formula; symmetry; system; observed; method; result
half-Heusler TiFeTe; -; -; -; r2SCAN+rVV10; formation energy -0.44 eV atom⁻¹
NbAgS2; #160; carriers: both; -; HSE06 with spin-orbit coupling where it matters, at 300 K; "m*_DOS,e (HSE06) 0.89 mₑ; m*_DOS,h (HSE06) 0.96 mₑ"
Pt2Y2O7; #62; -; -; r2SCAN meta-GGA; "κph,a (300 K, r2SCAN BTE) 5.57 W m⁻¹ K⁻¹; lattice contribution to the thermal conductivity along b at 300 K (Boltzmann transport, r2SCAN meta-GGA) 6.65 W m⁻¹ K⁻¹; c-axis κ_lat at 300 K from first-principles Boltzmann transport (r²SCAN) 5.60 W m⁻¹ K⁻¹; MFP below which phonons contribute 50% of κ_lat at 300 K (r²SCAN, BTE) 92.5 nm; mean κ_lat at 300 K with no phonon–isotope scattering (r2SCAN phonon BTE) 5.96 W m⁻¹ K⁻¹; Γ_4ph/Γ_total of heat-carrying phonons at 300 K (r2SCAN, BTE) 8.0 %"
orthorhombic ReCsO4; -; -; formation enthalpy = -1076 kJ/mol (298 K); r2SCAN+rVV10; formation energy -2.07 eV atom⁻¹
In3AlO6; R-3; -; -; HSE06 hybrid DFT; calculated min. direct gap 3.49 eV
NaGe3N4; Pbca; -; -; r2SCAN+rVV10; "shear modulus 81 GPa; Young's modulus E 204 GPa"
OsPr3; #62; -; -; r2SCAN meta-GGA; "transport spin polarization (negative if minority spins dominate) 0.00 %; lowest Drude plasma frequency in any crystal direction 1.74 eV; ωp (maximum over directions) 2.24 eV; resistivity–MFP product 31.7 10⁻¹⁶ Ω m²; ρλ along the best axis 25.0 10⁻¹⁶ Ω m²; resistivity–mean free path product along the least favorable axis 37.8 10⁻¹⁶ Ω m²"
In4Hg2O2SeS4Cl2; #6; -; -; r2SCAN+rVV10; formation energy -0.98 eV atom⁻¹
4H-Ge(10-13) slab; -; -; Ge (Fd-3m): surface energy = 1.06 J/m² ({111} implied); r2SCAN meta-GGA; surface energy 1.17 J/m²
Al2GaIn2O6N; #186; -; -; HSE06 hybrid DFT; calculated band gap 2.98 eV
Nb3Si2; #127; -; -; r2SCAN meta-GGA; K0 203 GPa
Gd2S3-type Y2O3; -; -; -; r2SCAN meta-GGA; magnetic moment 0.00 μB per atom
Re2TlKO8; #2; -; -; r2SCAN meta-GGA; formation energy -1.86 eV atom⁻¹
CoReTb; #63; -; -; r2SCAN meta-GGA; "volumetric mass density 12.96 g/cm3; formation energy with respect to competing phases 67 meV atom⁻¹; electronic density of states at the Fermi level N(EF) 0.70 per eV per atom"
NaSrCaGeN3; C2/c; -; -; r2SCAN with the gap of HSE06, with independent particles; "k (film, λ = 193 nm) 1.33; optical constant n of the film at a wavelength of 193 nm 2.38"
MoMgTeO6; #18; -; -; DD-r2SCANH with spin-orbit coupling; minimum direct energy gap less the fundamental gap with the dielectric-dependent hybrid DD-r²SCANH 0.10 eV